* TaIr in Pmma, (001) surface: r2SCAN γ_surf 2.63 J m-2
* AcRh₃O₆ in C2/m: r2SCAN enthalpy of formation -1.62 eV atom⁻¹
* W₂Mo₅Tc₄RuAl₂ in P4/mmm: PBEsol D_calc 11.28 g/cm3, formation energy ΔE_cp relative to the most competing phases 34 meV atom⁻¹, Fermi-level density of states 0.65 per eV per atom
* ZnNi(BO₃)₂(101̄4) surface in R3̄, spin polarization neglected: r2SCAN+U γ_surf 1.00 J m-2
* marcasite-type RuSb₂: r2SCAN+rVV10 magnetic moment per atom 0.00 μB per atom
* Mg₃HfNi₈Ga₄ in Pm3̄m: r2SCAN, at 300 K with vibrations vibrationally corrected r²SCAN volume at 300 K 13.06 A^3/atom
* RbLiMg7Te6Se2 in P3m1: HSEsol theoretical minimum direct band gap 3.26 eV, theoretical band gap with SOC 3.03 eV, D_calc 3.06 g/cm3, formation energy ΔE_cp relative to the most competing phases 73 meV atom⁻¹
* half-Heusler ZrRuTe, temperature: 900, carriers: holes, doping: 19: r2SCAN's bands with HSE06's correction to the gap (with spin-orbit coupling) theoretical band gap with SOC 1.75 eV
* ordered W₀.₅Mo₀.₅O₂ in Cmmm: r2SCAN+U compression modulus 234 GPa
* ordered YSe₀.₇₅S₀.₂₅ in Pm3̄m, spin polarization neglected: r2SCAN+rVV10 volume per atom 23.0 A^3/atom
* Ca₃Bi₂Te₆ in P2/m: r2SCAN+rVV10 theoretical minimum direct band gap 1.40 eV
* beta-brass (CuZn) in Pm3̄m: r2SCAN compression modulus 136 GPa; vs measured: bulk modulus 116.2 GPa (298 K, adiabatic)
* Na₄Cd₃V₃O₁₂Cl in P4̄3n: HSE06 theoretical band-gap energy 5.00 eV
* BeMoN₂ in P6₃mc: an optimally tuned hybrid with spin-orbit coupling theoretical band-gap energy 1.46 eV
* NaCl-type HoS: isotropic Eliashberg theory in r2SCAN superconducting transition temperature from isotropic Eliashberg theory 3.6 K
* Be₅Ga₂N₂S₅ in R3m: r2SCAN clamped-ion permittivity ε_∞ computed with the r2SCAN functional 5.36